Simulation summary

ordered PbGe0.5Sn0.5 (P-4m2) by DFT-PBEsol => energy of formation 0.2 eV/atom
YNiCu (P-6m2) by BEEF-vdW => energy of formation -0.3 eV/atom
ZrHf2Ru3 (P4/mmm) by optB88-vdW (remark: doubtful: it includes the strain energy of another functional's geometry) => energy of formation -0.8 eV/atom
Sr2Rh (Fm-3m) by rev-vdW-DF2 => energy of formation -0.1 eV/atom
CsInSe2 (I-4m2) by SG4 => energy of formation -0.8 eV/atom
BaSrBiVO6 (R3) by DFT-HSE06 => energy of formation -2.3 eV/atom
LiCuInAlTe2S2 (P1) by AM05 (remark: doubtful: it includes the strain energy of another functional's geometry) => energy of formation -0.6 eV/atom
Ta2W2Ti (I4mm) by DFT-r2SCAN => energy of formation 0.0 eV/atom
VInPF6 (P3) by DFT-r2SCAN => energy of formation -2.3 eV/atom
Mo4ZnSiC2 (P-6m2) by DFT-HSE06 => energy of formation -0.1 eV/atom
MgRuPd2 (P4/mmm) by PET-OMat-S (machine-learned potential) => energy of formation -0.1 eV/atom
MgZn3Se2Te2 (Cm) by DFT-HSE06 => energy of formation -0.9 eV/atom
SrSc2Te4 (P2/m) by SevenNet-0 (machine-learned potential) => energy of formation -1.4 eV/atom
Mg2CaI6 (C2/m) by vdW-DF3-opt1 (remark: doubtful: it includes the strain energy of another functional's geometry) => energy of formation -1.6 eV/atom
SbInSe3 (R3c) by MACE-MPA-0 (machine-learned potential) => energy of formation -0.3 eV/atom
Pd2Ge (I4/mmm) by DFT (LDA) => energy of formation -0.5 eV/atom
AuCu3Zn4 (P4/mmm) by DFT-HSE06 (remark: doubtful: it includes the strain energy of another functional's geometry) => energy of formation -0.1 eV/atom
LaMn2AlGaC (P4mm) by MS-PBEl => energy of formation -0.3 eV/atom
In2C3N6 (R-3c) by rev-vdW-DF2 => energy of formation 0.0 eV/atom
Hf3V3C2N4 (P3m1) by DFT-HSE06 => energy of formation -1.1 eV/atom
W3Mn (Cmmm) by PET-OMat-S (machine-learned potential) => energy of formation 0.1 eV/atom
CaScSb (P4/nmm) by PET-OMat-S (machine-learned potential) => energy of formation -0.8 eV/atom
WPt3 (P63/mmc) by rev-vdW-DF2 (remark: doubtful: it includes the strain energy of another functional's geometry) => energy of formation -0.2 eV/atom
SrPdZn (P-6m2) by PET-OMat-S (machine-learned potential) => energy of formation -0.6 eV/atom
Rb2NaIrO6 (Fm-3m) by vdW-DF-cx => energy of formation -1.3 eV/atom
In2GaAlP4 (R3m) by PET-OMAD-S+D3(BJ) (machine-learned potential) => energy of formation -0.3 eV/atom
Zr2Ta2Au (I4/mmm) by DFT-r2SCAN => energy of formation -0.2 eV/atom
Er3InN (Pm-3m) by DFT-r2SCAN => energy of formation -1.2 eV/atom
Pb3Sn2SeTe4 (R-3m) by DFT (LDA) => energy of formation -0.3 eV/atom
ZrNb4VN6 (R3) by DFT-PBEsol => energy of formation -1.4 eV/atom
La2CuZnAl6 (P4mm) by DFT-PBEsol => energy of formation -0.5 eV/atom
CaCuNiGa2 (I-4m2) by r2SCAN+rVV10 => energy of formation -0.4 eV/atom